First-principles data

NaLiMg2F6 (Amm2), +2% biaxial strain in the (100) plane, other dimensions held by PBEsol+D3 => energy relative to the unstrained cell 3.811 meV/atom, mean in-plane stress, positive in tension 2.688 GPa
YMg (P-6m2) by PET-OMat-S (machine-learned potential) => elastic Debye temperature 235.5 K
hexagonal Ge2Bi2Te5 (P-3m1), -1% biaxial strain in the (0001) plane by r²SCAN+rVV10 => energy relative to the unstrained cell 1.683 meV/atom, mean in-plane stress, positive in tension -0.830 GPa
PbB2SnO6 (R-3) by MACE-MPA-0 (machine-learned potential) => lowest optical phonon at the zone centre (negative if imaginary) 78.56 cm⁻¹
ordered W0.5Mo0.5Se2, nanosheet, in-plane uniaxial ε = +0.75%, ⊥ shortest lattice translation by DFT-PBEsol => lattice constant a 3.267 Å, lattice constant b 5.710 Å, mean distance to the nearest neighbour 2.521 Å, height between the outermost atoms 3.333 Å, shortest distance from Se to its first shell of neighbours 2.519 Å, longest distance from Se to its first shell of neighbours 2.529 Å
ordered Ge0.3125Si0.6875 (Pm) by DFT (r2SCAN) => shortest distance from Ge to its first shell of neighbours 2.375 Å, longest distance from Ge to its first shell of neighbours 2.425 Å
Mg4I5Br3, sheet, +3% biaxial strain in its plane by DFT-PBE => mean distance to the nearest neighbour 2.843 Å, height between the outermost atoms 3.381 Å, shortest distance from Mg to its first shell of neighbours 2.748 Å, longest distance from Mg to its first shell of neighbours 2.975 Å
GeSi2O6 (C222), +2% equibiaxial strain in (100) by HSE06@PBE => computed band gap 6.3 eV
GeSSe (P-3m1) by DFT (LDA) (remark: without LO-TO splitting) => highest zone-center phonon 381 cm-1
MnKRbF4 (I4mm) by DFT-PBEsol => electron effective mass 0.50 m_e
GaCd2AgS4 (Pmn21) by DFT (r2SCAN) => hole mass (harmonic mean over directions) 0.520 m_e
AlGaNP (Pmc21), +1.5% biaxial strain in (001), no Poisson relaxation by DFT-PBEsol => mean distance to the nearest neighbour 2.060 Å, shortest distance from Al to its first shell of neighbours 1.911 Å, longest distance from Al to its first shell of neighbours 1.912 Å
CuAu3Pd (P3m1) by PET-OMat-S (machine-learned potential) (remark: without LO-TO splitting) => highest zone-center phonon 193 cm-1
ScInN2 (P4/mmm) by r²SCAN+rVV10 => lowest optical phonon at the zone centre (negative if imaginary) 169.8 cm⁻¹
GaAlN2 (R3m) by DFT-PBEsol => computed smallest direct gap 2.669 eV
Zr2AlKO6 (P4/mmm) by SCAN (remark: doubtful: it includes the strain energy of another functional's geometry) => formation energy -2.6 eV/atom
zinc-blende aluminum antimonide, +4.5% equibiaxial strain in (111) by GW (G₀W₀@PBE) => computed smallest direct gap 1.207 eV [observed: unstrained AlSb (F-43m): smallest direct gap 2.32 eV]
In3N2Sb (I-4m2) by DFT-PBE => volume 22 Å³/atom
ordered HfSbTe0.5Se0.5 (P21/m), at 3 GPa by TPSS => density of states within about 0.4 eV of the Fermi level 0.443 states/eV per atom
CoNiCu2 (P4mm) by DFT-PBEsol (remark: doubtful: it includes the strain energy of another functional's geometry) => formation energy 0.1 eV/atom
hafnium germanate (P-421m) by DFT-PBEsol => electron effective mass 0.42 m_e
VMnNP (Cc), +1.6% equibiaxial strain in (001) by MACE-MPA-0 (machine-learned potential) => energy relative to the unstrained cell 3.063 meV/atom, mean in-plane stress, positive in tension 2.772 GPa
ordered Sr0.5Ca0.5Zr0.5Ti0.5O3 (Pmm2) by PBE+U => computed band gap 3.1 eV
GaSiGe2 (P1), P1 configuration, 50% heteroatomic pairs by DFT (LDA) => formation energy 0.2 eV/atom
Ga4SbAs3 (P-43m) by DFT-PBEsol => volume 24 Å³/atom
MgSrSe2 (R-3m), -1.5% equibiaxial strain in (0001) by GLLB-SC => computed smallest direct gap 4.692 eV
Mn3PdNi4 (Cmmm) by DFT (LDA) => largest spin moment on one atom 3.375 μB
Y2MgS4 (P-6m2), in the MgY2Se4 lattice by DFT-PBE => static dielectric constant 20
body-centered cubic palladium by DFT (r2SCAN) => density of states within about 0.2 eV of the Fermi level 1.234 states/eV per atom, mean Fermi velocity 4.918 10⁵ m/s, energy relative to the I4/mmm structure 2.66 meV/atom
LiBSTe (Pmm2) by PBE+D4 (remark: doubtful: it includes the strain energy of another functional's geometry) => formation energy -0.4 eV/atom
Mo4WZrN6 (P3m1), at 8 GPa by MS2 => computed band gap 0.0 eV
SnSiGe2 (P3m1), +2.4% uniaxial strain along [1-100] by hybrid DFT (HSE06) (remark: doubtful: the step to a band edge, which was taken from another method's bands, may not hold here) => computed band gap 0.2 eV